Relaxed structures from a DFT study of the In vacancy at the In core of the Lomer edge dislocation in InP (F-43m)

They can include metastable forms and reference structures, such as a clean host or a free molecule. Learned potentials proposed many of the starting structures, and made any amorphous part.

The defect in the dipole's cell (In279P280, net moment 0.6 μB), relaxed in r2SCAN:
559
Lattice="20.6708 -20.9767 -2.0937 20.6722 20.9767 2.0832 0 0 16.707" pbc="T T T"
P 11.122 -5.489 -0.247
P 7.047 -5.222 -0.176
In 8.958 -6.825 -0.08
In 12.293 -1.411 -0.128
In 20.7 -18.762 -0.005
P 22.858 -17.257 -0.003
P 18.731 -17.2 -0.004
In 21.275 -12.778 -0.002
In 25.405 -12.814 -0.002
In 17.219 -12.657 0.003
In 13.136 -12.454 -0.001
P 27.558 -11.358 -0.006
P 23.358 -11.268 -0.003
P 19.292 -11.209 0
P 11.026 -11.1 0
P 15.241 -11.109 0.01
In 13.168 -6.947 -0.043
In 17.257 -6.873 0.011
In 21.224 -6.742 -0.007
In 25.37 -6.735 -0.007
In 29.593 -6.657 -0.007
In 33.807 -6.659 -0.007
P 15.178 -5.48 0.03
P 19.145 -5.222 -0.007
P 23.246 -5.218 -0.007
P 27.422 -5.173 -0.007
P 35.979 -5.178 -0.009
P 31.698 -5.07 -0.007
In 16.261 -0.854 0
In 1.552 -0.764 -0.001
In 5.671 -0.827 -0.004
In 20.451 -0.76 -0.005
In 24.675 -0.728 -0.006
In 38.693 -0.733 -0.011
In 28.953 -0.645 -0.008
In 34.424 -0.648 -0.009
P 8.957 -8.233 2.023
In 10.997 -4.133 1.985
P 9.056 -2.574 1.966
P 12.943 -2.588 2.041
In 25.648 14.273 2.012
P 20.225 -20.204 2.083
In 23.126 -15.788 2.085
In 19.008 -15.741 2.088
P 25.296 -14.338 2.078
P 21.117 -14.248 2.087
P 17.117 -14.082 2.093
In 19.314 -9.769 2.092
In 23.377 -9.765 2.085
In 27.556 -9.806 2.082
In 11.014 -9.672 2.068
In 15.213 -9.681 2.081
P 13.111 -8.299 2.074
P 17.286 -8.272 2.103
P 25.459 -8.258 2.082
P 21.322 -8.223 2.083
P 29.624 -8.217 2.081
In 7.057 -4.03 2.053
In 14.977 -4.012 2.078
In 18.898 -3.763 2.084
In 23.016 -3.733 2.082
In 27.265 -3.658 2.082
In 36.119 -3.661 2.079
In 31.693 -3.513 2.08
P 5.254 -2.283 2.081
P 16.779 -2.277 2.083
P 20.874 -2.212 2.082
P 25.042 -2.199 2.083
P 38.337 -2.205 2.078
P 29.36 -2.108 2.081
P 34.022 -2.112 2.08
In 8.525 1.949 2.064
In 13.491 1.944 2.056
In 4.208 2.184 2.093
In 17.819 2.176 2.079
In 22.008 2.222 2.083
In 26.092 2.261 2.083
In 37.289 2.255 2.079
In 29.913 2.761 2.083
In 33.467 2.757 2.079
P 11.011 3.183 2.077
P 6.483 3.57 2.07
P 15.543 3.557 2.062
P 19.842 3.714 2.08
P 23.977 3.783 2.082
P 27.806 4.078 2.083
P 35.574 4.074 2.08
P 31.692 4.475 2.082
In 8.948 8.003 2.089
In 13.101 8.001 2.086
In 17.318 8.162 2.084
In 21.463 8.222 2.081
In 25.516 8.343 2.084
In 29.585 8.525 2.082
P 11.025 9.597 2.087
P 15.164 9.617 2.085
P 19.367 9.712 2.082
P 23.449 9.798 2.076
P 27.497 9.891 2.085
In 17.371 14.244 2.084
In 21.547 14.25 2.08
P 19.5 15.755 2.081
P 23.629 15.771 2.074
P 11.014 -5.507 4.119
In 9.641 -1.253 4.13
In 23.469 11.278 4.143
In 27.531 11.345 4.14
P 25.496 12.809 4.105
In 20.7 -18.762 4.173
P 22.863 -17.265 4.17
P 18.731 -17.202 4.175
In 21.269 -12.775 4.175
In 25.41 -12.827 4.17
In 17.199 -12.636 4.173
In 13.121 -12.434 4.17
P 27.558 -11.363 4.169
P 23.36 -11.275 4.171
P 19.285 -11.207 4.181
P 11.016 -11.066 4.164
P 15.221 -11.08 4.174
In 8.948 -6.899 4.163
In 13.085 -6.897 4.167
In 17.192 -6.823 4.171
In 21.208 -6.741 4.17
In 25.364 -6.735 4.169
In 29.589 -6.659 4.168
In 33.799 -6.66 4.168
P 6.933 -5.417 4.159
P 15.107 -5.424 4.169
P 19.129 -5.225 4.171
P 23.239 -5.222 4.17
P 27.419 -5.175 4.169
P 35.966 -5.179 4.167
P 31.693 -5.07 4.168
In 12.379 -1.251 4.162
In 5.705 -0.859 4.171
In 1.557 -0.765 4.177
In 16.321 -0.845 4.176
In 20.48 -0.758 4.173
In 24.688 -0.727 4.172
In 38.693 -0.733 4.167
In 28.958 -0.645 4.17
In 34.423 -0.647 4.169
P 7.931 0.587 4.165
P 14.092 0.59 4.166
P 3.748 0.734 4.175
P 18.287 0.739 4.171
P 22.484 0.78 4.173
P 26.692 0.845 4.172
P 36.689 0.839 4.168
P 30.572 1.382 4.172
P 32.806 1.379 4.169
In 11.019 4.784 4.173
In 6.67 5.07 4.167
In 15.372 5.066 4.159
In 19.592 5.194 4.169
In 23.711 5.25 4.172
In 27.695 5.512 4.172
In 35.689 5.505 4.17
In 31.692 5.826 4.171
P 8.924 6.425 4.172
P 13.119 6.422 4.17
P 17.418 6.637 4.165
P 21.602 6.74 4.167
P 25.602 6.912 4.173
P 29.59 7.142 4.174
P 33.797 7.139 4.173
In 11.027 11.161 4.176
In 15.173 11.17 4.174
In 19.361 11.217 4.17
P 17.271 12.717 4.171
P 13.101 12.758 4.174
P 21.416 12.765 4.165
In 19.695 17.239 4.172
In 23.813 17.221 4.173
P 21.829 18.76 4.171
In 21.469 8.229 6.25
In 25.526 8.368 6.249
P 23.451 9.815 6.236
P 27.502 9.933 6.234
In 25.527 14.157 6.245
P 20.225 -20.207 6.259
In 23.125 -15.789 6.256
In 18.999 -15.733 6.26
P 21.115 -14.252 6.258
P 25.295 -14.339 6.262
P 17.107 -14.071 6.261
In 23.371 -9.764 6.256
In 27.552 -9.806 6.256
In 11.019 -9.677 6.261
In 15.207 -9.674 6.261
In 19.294 -9.747 6.26
P 8.929 -8.293 6.261
P 13.109 -8.293 6.263
P 25.454 -8.258 6.257
P 17.266 -8.242 6.262
P 21.317 -8.221 6.258
P 29.62 -8.217 6.256
In 11.008 -4.13 6.264
In 7.053 -4.007 6.257
In 14.985 -4.012 6.263
In 18.905 -3.76 6.26
In 23.021 -3.735 6.259
In 27.267 -3.66 6.258
In 36.116 -3.663 6.255
In 31.692 -3.514 6.257
P 9.066 -2.574 6.27
P 12.963 -2.589 6.265
P 5.24 -2.283 6.263
P 16.791 -2.279 6.262
P 20.883 -2.214 6.26
P 25.046 -2.202 6.259
P 38.335 -2.206 6.254
P 29.362 -2.11 6.257
P 34.02 -2.113 6.256
In 8.513 1.974 6.265
In 13.528 1.986 6.263
In 4.211 2.172 6.264
In 17.836 2.184 6.262
In 22.017 2.227 6.263
In 26.095 2.265 6.261
In 37.287 2.256 6.257
In 29.913 2.763 6.26
In 33.466 2.758 6.258
P 11.02 3.184 6.263
P 6.472 3.582 6.264
P 15.574 3.587 6.262
P 19.856 3.725 6.263
P 23.984 3.791 6.264
P 27.808 4.084 6.263
P 35.573 4.075 6.26
P 31.691 4.478 6.262
In 8.947 7.994 6.263
In 13.102 7.992 6.262
In 17.313 8.149 6.26
In 29.582 8.548 6.252
P 11.025 9.59 6.262
P 15.163 9.612 6.261
P 19.362 9.705 6.257
In 17.352 14.238 6.261
In 21.507 14.237 6.259
P 19.473 15.751 6.26
P 23.583 15.751 6.256
In 20.699 -18.763 8.345
P 22.858 -17.259 8.343
P 18.73 -17.203 8.345
In 21.267 -12.776 8.342
In 25.401 -12.813 8.341
In 17.197 -12.635 8.348
P 27.555 -11.357 8.344
P 23.352 -11.267 8.345
P 19.283 -11.207 8.339
In 21.208 -6.742 8.348
In 25.364 -6.736 8.346
In 29.588 -6.659 8.345
In 33.798 -6.661 8.344
P 19.129 -5.225 8.349
P 23.239 -5.223 8.348
P 27.418 -5.176 8.346
P 35.966 -5.179 8.344
P 31.692 -5.071 8.345
In 16.318 -0.845 8.348
In 20.478 -0.759 8.348
In 24.687 -0.728 8.348
In 38.693 -0.735 8.343
In 28.957 -0.647 8.346
In 34.423 -0.65 8.345
P 22.483 0.777 8.349
P 26.692 0.843 8.347
P 36.688 0.836 8.344
P 30.571 1.379 8.347
P 32.805 1.375 8.344
In 23.72 5.269 8.348
In 27.695 5.526 8.347
In 35.679 5.516 8.344
In 31.685 5.837 8.345
P 21.609 6.757 8.349
P 25.609 6.939 8.348
P 29.586 7.162 8.346
P 33.788 7.154 8.345
In 11.023 11.16 8.349
In 15.165 11.168 8.349
In 19.345 11.212 8.347
In 23.424 11.236 8.345
In 27.503 11.306 8.345
P 17.259 12.715 8.349
P 25.448 12.744 8.343
P 13.095 12.757 8.35
P 21.396 12.756 8.347
In 19.691 17.238 8.348
In 23.804 17.208 8.346
P 21.827 18.757 8.347
In 13.121 -12.434 8.353
P 11.016 -11.066 8.36
P 15.219 -11.078 8.351
In 8.948 -6.9 8.36
In 13.084 -6.896 8.358
In 17.19 -6.822 8.352
P 11.013 -5.506 8.408
P 6.931 -5.421 8.353
P 15.105 -5.422 8.358
In 9.639 -1.255 8.415
In 12.377 -1.253 8.37
In 5.706 -0.861 8.357
In 1.558 -0.767 8.352
P 7.93 0.586 8.364
P 14.09 0.589 8.36
P 3.748 0.733 8.353
P 18.286 0.738 8.351
In 11.019 4.785 8.354
In 6.669 5.068 8.363
In 15.374 5.068 8.365
In 19.6 5.204 8.352
P 8.923 6.425 8.354
P 13.12 6.423 8.354
P 17.421 6.64 8.357
P 20.22 -20.204 10.436
In 23.121 -15.786 10.431
In 19.005 -15.74 10.431
P 25.281 -14.32 10.431
P 21.113 -14.247 10.432
P 17.115 -14.081 10.427
In 19.313 -9.77 10.428
In 23.375 -9.763 10.434
In 27.554 -9.804 10.433
In 15.211 -9.679 10.443
P 17.286 -8.272 10.419
P 25.457 -8.257 10.435
P 21.32 -8.222 10.436
P 29.623 -8.216 10.434
In 14.97 -4.008 10.449
In 18.895 -3.763 10.437
In 23.014 -3.734 10.435
In 27.264 -3.659 10.435
In 36.118 -3.663 10.432
In 31.692 -3.514 10.434
P 5.256 -2.284 10.446
P 16.776 -2.278 10.44
P 20.872 -2.214 10.438
P 25.041 -2.201 10.436
P 38.337 -2.207 10.432
P 29.359 -2.11 10.434
P 34.021 -2.114 10.434
In 4.209 2.184 10.435
In 17.82 2.179 10.441
In 22.009 2.226 10.435
In 26.091 2.264 10.434
In 37.285 2.256 10.43
In 29.911 2.763 10.433
In 33.464 2.758 10.43
P 11.012 3.183 10.448
P 19.844 3.719 10.44
P 23.978 3.789 10.432
P 27.805 4.083 10.431
P 35.571 4.074 10.428
P 31.689 4.477 10.429
In 8.946 8.004 10.437
In 13.1 8.002 10.438
In 17.318 8.163 10.44
In 21.47 8.231 10.445
In 25.527 8.369 10.445
In 29.582 8.548 10.439
P 11.023 9.597 10.439
P 15.163 9.617 10.44
P 19.367 9.714 10.44
In 17.351 14.238 10.437
In 21.507 14.237 10.436
In 25.525 14.156 10.442
P 19.472 15.751 10.437
P 23.583 15.751 10.437
In 11.014 -9.673 10.455
P 13.109 -8.295 10.454
P 8.958 -8.234 10.5
In 10.995 -4.13 10.542
In 7.059 -4.034 10.457
P 12.938 -2.582 10.496
In 8.528 1.94 10.47
In 13.49 1.944 10.47
P 6.486 3.565 10.459
P 15.543 3.557 10.462
P 23.452 9.815 10.455
P 27.503 9.933 10.457
P 9.053 -2.574 10.578
In 20.694 -18.76 12.523
P 22.849 -17.252 12.523
P 18.726 -17.198 12.523
In 21.274 -12.778 12.523
In 25.404 -12.814 12.522
In 17.219 -12.657 12.517
In 13.136 -12.454 12.524
P 27.556 -11.356 12.523
P 23.357 -11.267 12.523
P 19.292 -11.209 12.521
P 11.025 -11.1 12.524
P 15.241 -11.109 12.513
In 17.255 -6.873 12.511
In 21.222 -6.743 12.526
In 25.369 -6.735 12.524
In 29.592 -6.657 12.523
In 33.806 -6.658 12.523
P 15.176 -5.48 12.494
P 19.143 -5.223 12.527
P 23.245 -5.219 12.525
P 27.421 -5.174 12.524
P 35.978 -5.178 12.522
P 31.697 -5.07 12.522
In 16.25 -0.853 12.521
In 1.551 -0.764 12.529
In 5.673 -0.82 12.528
In 20.448 -0.759 12.523
In 24.674 -0.727 12.523
In 38.692 -0.733 12.519
In 28.952 -0.645 12.522
In 34.422 -0.648 12.522
P 18.233 0.721 12.53
P 3.719 0.759 12.523
P 22.46 0.774 12.524
P 26.682 0.842 12.522
P 36.687 0.838 12.52
P 30.568 1.381 12.522
P 32.802 1.377 12.519
In 11.012 4.801 12.527
In 6.654 5.098 12.522
In 15.373 5.087 12.529
In 19.59 5.198 12.527
In 23.71 5.251 12.523
In 27.694 5.512 12.522
In 35.687 5.505 12.517
In 31.691 5.826 12.519
P 8.917 6.437 12.527
P 13.116 6.433 12.528
P 17.422 6.648 12.529
P 21.602 6.742 12.527
P 25.601 6.912 12.521
P 29.588 7.142 12.518
P 33.795 7.139 12.516
In 11.026 11.164 12.527
In 15.172 11.173 12.528
In 19.362 11.222 12.528
In 23.466 11.275 12.548
P 17.271 12.719 12.528
P 13.1 12.76 12.528
P 21.416 12.767 12.531
In 19.695 17.238 12.525
In 23.815 17.221 12.521
P 21.829 18.758 12.524
In 13.161 -6.942 12.572
In 8.959 -6.828 12.605
P 7.945 0.539 12.574
P 13.947 0.491 12.578
In 27.532 11.345 12.552
P 25.493 12.804 12.579
P 7.034 -5.242 12.675
In 12.24 -1.398 12.654
P 11.116 -5.482 12.78
In 9.452 -1.484 12.906
P 20.221 -20.203 14.612
In 23.123 -15.786 14.614
In 19.006 -15.739 14.614
P 25.282 -14.32 14.615
P 21.114 -14.247 14.614
P 17.117 -14.078 14.614
In 19.323 -9.772 14.614
In 23.382 -9.766 14.613
In 27.557 -9.805 14.612
In 11.026 -9.71 14.616
In 15.265 -9.739 14.615
P 13.158 -8.386 14.616
P 8.937 -8.331 14.617
P 17.297 -8.271 14.615
P 25.462 -8.257 14.612
P 21.329 -8.224 14.613
P 29.625 -8.215 14.611
P 10.991 -4.229 14.624
In 15.024 -4.157 14.616
In 18.855 -3.761 14.613
In 22.996 -3.732 14.612
In 27.258 -3.657 14.612
In 36.131 -3.661 14.61
In 7.575 -3.505 14.583
In 31.695 -3.513 14.611
P 12.805 -3.001 14.611
P 5.348 -2.263 14.614
P 16.693 -2.294 14.613
P 20.839 -2.216 14.612
P 25.027 -2.2 14.612
P 38.358 -2.209 14.608
P 29.356 -2.109 14.61
P 34.029 -2.114 14.61
In 8.467 2.015 14.611
In 13.482 2.001 14.612
In 4.195 2.187 14.617
In 17.811 2.181 14.613
In 22.003 2.223 14.613
In 26.088 2.261 14.611
In 37.285 2.256 14.608
In 29.911 2.76 14.612
In 33.464 2.756 14.608
P 10.992 3.206 14.616
P 6.441 3.616 14.616
P 15.547 3.578 14.615
P 19.838 3.714 14.614
P 23.974 3.783 14.611
P 27.804 4.078 14.61
P 35.571 4.074 14.607
P 31.689 4.475 14.609
In 8.947 8.006 14.616
In 13.099 8.005 14.616
In 17.317 8.165 14.616
In 21.463 8.223 14.614
In 25.516 8.344 14.61
In 29.585 8.525 14.61
P 11.024 9.599 14.616
P 15.163 9.62 14.616
P 19.368 9.714 14.616
P 23.449 9.799 14.618
P 27.497 9.892 14.607
In 17.369 14.244 14.616
In 21.545 14.251 14.617
P 19.498 15.755 14.617
P 23.625 15.771 14.62
In 25.635 14.262 14.671
In 9.508 -1.409 16.408
P 13.965 0.5 16.652
P 7.932 0.555 16.661
P 18.24 0.723 16.696
P 3.721 0.759 16.71
P 22.462 0.773 16.7
P 26.683 0.841 16.7
P 36.688 0.839 16.697
P 30.57 1.38 16.7
P 32.804 1.377 16.697
In 11.012 4.801 16.704
In 6.655 5.099 16.71
In 15.373 5.086 16.701
In 19.59 5.196 16.701
In 23.71 5.25 16.7
In 27.694 5.509 16.7
In 35.691 5.504 16.697
In 31.694 5.824 16.699
P 8.918 6.438 16.706
P 13.116 6.433 16.704
P 17.422 6.647 16.702
P 21.602 6.74 16.7
P 25.602 6.91 16.7
P 29.59 7.138 16.699
P 33.799 7.138 16.698
In 11.028 11.164 16.706
In 15.173 11.174 16.705
In 19.36 11.222 16.703
In 23.448 11.258 16.701
In 27.505 11.284 16.7
P 17.271 12.721 16.704
P 13.102 12.761 16.705
P 21.415 12.768 16.702
P 25.484 12.763 16.699
In 19.73 17.246 16.702
In 23.903 17.236 16.7
P 21.884 18.752 16.701
